PET-OMat-S (machine-learned potential) gives Ga$_3$AlAs$_3$Sb in P3m1 ((10$\bar{1}$0) plane strained biaxially by -2.4%) a strain-induced change in total energy of 10.85 meV per atom and a mean in-plane stress σ$_∥$ (positive = tensile) of -2.947 GPa. DFT-r2SCAN gives HfZr2TiO8 in Cm (+1.5% biaxial strain in the (010) plane) a strain-induced change in total energy of 5.862 meV per atom and a mean in-plane stress σ$_∥$ (positive = tensile) of 4.728 GPa. DFT-PBE predicts that Ba2SnTiO6 in P4/mmm (-1% biaxial strain in the (001) plane) has a strain-induced change in total energy of 2.771 meV per atom and a mean in-plane stress σ$_∥$ (positive = tensile) of -3.021 GPa. MACE-MPA-0 (machine-learned potential) predicts that TiVO$_4$ in Pmc2$_1$ ((001) plane strained biaxially by +1%) has a strain-induced change in total energy of -0.633 meV per atom and a mean in-plane stress σ$_∥$ (positive = tensile) of 1.309 GPa. PET-MAD-S 1.6 (machine-learned potential) predicts that NaCuS in P4/nmm (+3% biaxial strain in the (001) plane, other dimensions held) has a strain-induced change in total energy of 10.67 meV per atom and a mean in-plane stress σ$_∥$ (positive = tensile) of 3.148 GPa. DFT-PBEsol predicts that Ba2TiNbS6 in P-3m1 (-2.4% uniaxial strain along [1-100], other dimensions held) has a strain-induced change in total energy of 4.302 meV per atom and a uniaxial stress (tension positive) of -2.462 GPa. DFT-PBEsol predicts that double perovskite ScPb$_2$SbO$_6$ ((001) plane strained biaxially by +1.5%) has a strain-induced change in total energy of 5.481 meV per atom and a mean in-plane stress σ$_∥$ (positive = tensile) of 4.414 GPa. MACE-MPA-0 (machine-learned potential) gives Ni$_3$Fe in I4/mmm (+1.5% [110] uniaxial strain) a strain-induced change in total energy of 2.002 meV per atom and a uniaxial stress (tension positive) of 3.717 GPa. DFT-PBE gives Ba$_2$ScTaO$_6$ in P4/mmm ((110) biaxial strain, ε$_∥$ = +1.5%, ε$_⊥$ = 0) a strain-induced change in total energy of 6.031 meV per atom and a mean in-plane stress σ$_∥$ (positive = tensile) of 4.615 GPa. PET-OMat-S (machine-learned potential) gives Pt$_3$NiGeSi$_3$ in Pm (+2% [001] uniaxial strain) a strain-induced change in total energy of 2.839 meV per atom and a uniaxial stress (tension positive) of 2.930 GPa. DFT-PBEsol predicts that GeS in R3m (+2% uniaxial strain along [0001], other dimensions held) has a strain-induced change in total energy of 1.111 meV per atom and a uniaxial stress (tension positive) of 1.101 GPa. PET-MAD-S 1.6+D3(BJ) (machine-learned potential) gives Bi$_3$SbTe$_6$ in R3m ((0001) biaxial strain, ε$_∥$ = -1.5%, ε$_⊥$ = 0) a strain-induced change in total energy of 3.694 meV per atom and a mean in-plane stress σ$_∥$ (positive = tensile) of -1.184 GPa. MEAM (force field) gives L12 MnNi$_3$ (+2% [111] uniaxial strain) a strain-induced change in total energy of 3.251 meV per atom and a uniaxial stress (tension positive) of 4.590 GPa. DFT-r2SCAN gives Y$_3$ScCu$_4$ in Im$\bar{3}$m ((001) plane strained biaxially by -3%) (remark: doubtful) a strain-induced change in total energy of 12.98 meV per atom. PBE+D3(BJ) predicts that CdHgSeTe in P3m1 ((0001) plane strained biaxially by -3%) has a strain-induced change in total energy of 13.10 meV per atom and a mean in-plane stress σ$_∥$ (positive = tensile) of -2.199 GPa. SevenNet-0 (machine-learned potential) predicts that monoclinic CoSb2 in P21/c (-2.4% uniaxial strain along [100]) has a strain-induced change in total energy of 2.745 meV per atom and a uniaxial stress (tension positive) of -1.779 GPa.